Simulation summary

## α-cristobalite SiO2 in P4_32_12, no. 96, point defect Sn_Si, 1 in 8
PET-OMat-S (machine-learned potential) results
energy of substitution: 4.66 eV

## Ti4C3 in R-3m, Zn substituting for Ti (site 2 of 2), 1 in 16
DFT-PBEsol results
energy of substitution: 2.03 eV

## ordered Ga0.2Al0.8As0.6Sb0.4 in Cm, no. 8, point defect Sn_Sb (site 1 of 2), 1 in 6
DFT-r2SCAN results
energy of substitution: 1.31 eV

## MoS2, point defect Bi_Mo in a sheet, 1 in 12
DFT (LDA) results
remark: doubtful: it includes the strain energy of another functional's geometry
energy of substitution: 6.25 eV

## ordered Ge0.875Si0.125 in Pmn2_1, no. 31, point defect Sb_Si, 1 in 4
r²SCAN+rVV10 results
energy of substitution: 0.83 eV

## AuSn2 in Pbca, Sb substituting for Sn (site 1 of 2), 1 in 16
DFT-PBE results
energy of substitution: 0.07 eV

## MgZn7O8 in P3m1, P substituting for O (site 7 of 8), 1 in 24
PW91 results
remark: doubtful: it includes the strain energy of another functional's geometry
energy of substitution: 4.94 eV

## CuAu-I Ga0.5Al0.5As, point defect Si_As, 1 in 16
DFT (LDA) results
remark: doubtful
energy of substitution: 1.68 eV

## GaSe, point defect Fe_Ga in a sheet, 1 in 18
DFT-PBEsol results
energy of substitution: 2.20 eV

## CoAl in P4/mmm, Zn substituting for Al, under -0.5% of biaxial strain in the (001) plane, 1 in 16
DFT-PBE results
energy of substitution: 1.09 eV

## GaAlN2 in C222, Ge substituting for Al, under -0.5% of biaxial strain in the (110) plane ({100} on the underlying cubic axes), 1 in 8
SevenNet-0 (machine-learned potential) results
energy of substitution: 2.71 eV

## HfTaNb4N6 in Pm, no. 6, point defect C_N (next to 1 Hf, 3 Nb and 2 Ta), 1 in 12
DFT-PBE results
remark: doubtful: it includes the strain energy of another functional's geometry
energy of substitution: 1.02 eV

## ordered Ge0.25Si0.75 in R3, no. 146, point defect Bi_Ge (site 2 of 3), 1 in 6
PET-OMAD-S (machine-learned potential) results
energy of substitution: 1.33 eV

## Zr4C3N in R-3m, O substituting for N, 1 in 4
DFT-PBE results
energy of substitution: -1.89 eV

## CdHgZnS3 in P3m1, no. 156, point defect Mn_Zn, under +2% of biaxial strain in the (0001) plane (on the ordered crystal's own axes), 1 in 4
PET-OMat-S (machine-learned potential) results
energy of substitution: 0.30 eV

## YAlPAs in Pmm2, no. 25, point defect S_P, 1 in 8
r²SCAN+SOC results
remark: doubtful: it includes the strain energy of another functional's geometry
energy of substitution: -0.84 eV

## La3Co4Sn13 in Pm-3n, no. 223, point defect In_Sn (12-fold site), 1 in 26
MACE-MPA-0 (machine-learned potential) results
energy of substitution: 0.05 eV

## ordered Sn0.25Si0.25Ge0.5 in I-42d, no. 122, point defect Sb_Ge, 1 in 16
DFT (LDA) results
remark: doubtful
energy of substitution: 0.80 eV

## CuAlTe2 in I-42d, Zn substituting for Al, 1 in 8
DFT (LDA) results
remark: doubtful: it includes the strain energy of another functional's geometry
energy of substitution: 0.48 eV

## MgScGaO4 in R3m, In substituting for Mg, 1 in 4
MACE-MPA-0 (machine-learned potential) results
energy of substitution: 3.27 eV

## TiCoNiSi3 in R3m, no. 160, point defect Mo_Ti, under -1% of biaxial strain in the (0001) plane (on the ordered crystal's own axes), 1 in 4
DFT-PBE results
energy of substitution: 0.59 eV

## AgCuS in Cmcm, no. 63, point defect Zn_Cu, 1 in 8
PET-OMat-S+D3(BJ) (machine-learned potential) results
remark: doubtful: it relaxed to a cell whose proportions differ from the given one's by over 8%
energy of substitution: 0.00 eV

## Bi3SbTe6 in Cm, no. 8, point defect P_Te (site 3 of 6), 1 in 18
PET-OMat-S (machine-learned potential) results
remark: doubtful: it includes the strain energy of another functional's geometry
energy of substitution: 1.17 eV

## Ge2Si3 in C2/m, As substituting for Ge (next to 1 Ge and 3 Si), 1 in 12
DFT-r2SCAN results
energy of substitution: 0.60 eV